Computed values

Q: What does r2SCAN meta-GGA give for Mn3O5 in P-1?
A: The ΔE_f is -2.05 eV per atom.

When SnMnRh2 (Fm-3m) is measured, the saturation moment per atom is 0.775 μB (L21, spontaneous magnetisation at 4.2 or 5 K).
Q: What does r2SCAN meta-GGA give for Heusler SnMnRh2 in Fm-3m?
A: The magnetisation μ_0M is 0.96 T, the spin polarization ratio at the Fermi energy (absolute value) is 64 % and the ferromagnetic stabilization energy relative to the lowest competing magnetic order is 38 meV per magnetic atom.

Task: estimate the r2SCAN0 result for yttrium lithium fluoride (LiYF4) in I41/a.
Answer: ΔE_f -4.16 eV per atom

Q: What does r2SCAN+rVV10 give for BiP8Cl3 in Cm?
A: The calculated band gap E_g is 1.03 eV.